Computed values

Calculations on the Σ61 (11 1 0)[001] symmetric tilt grain boundary in bcc Mo with RPBE (remark: the same calculation in r2SCAN missed its lab check; may depend on the cell's size) yield a grain boundary formation energy of 1.264 J/m2.